Simulation summary

When BaSrSbCl (space group No. 62) is calculated with r²SCAN+rVV10, the volume per atom is 36.2 Å³/atom.
We ran DFT-HSE06 on LiGePS (space group No. 29) and found that its calculated electronic band gap is 2.70 eV.
We ran r²SCAN+rVV10 on RbTl₃S₄ (space group No. 124) and found that its net magnetization is 0.00 μ_B/atom.
When BeCo(SeO₃)₂ (space group No. 5) is calculated with r²SCAN+U, the mass density is 4.19 g cm⁻³.
We ran DFT-PBE on W₂IrB (space group No. 63) and found that its heat of formation is -0.16 eV atom⁻¹.
When MnFe (space group P4/mmm) is calculated with DFT-r2SCAN, the volume per atom is 13.0 Å³/atom.
We ran r²SCAN+U on FeCrSiO5 (space group C2/c) and found that its volume per atom is 11.0 Å³/atom.
When HfC (space group No. 164) is calculated with DFT-r2SCAN, the net magnetization is 0.00 μ_B/atom.